Computed values

Ag5Al3 (P4/mmm) by PET-OMat-S (machine-learned potential) (remark: doubtful: it relaxed to a cell whose proportions differ from the given one's by over 8%) => enthalpy of formation -0.1 eV atom⁻¹